r2SCAN+rVV10 gives B$_{2}$SO$_{6}$ in P2$_{1}$/c, No. 14 a calculated VBM–CBM gap of 7.14 eV.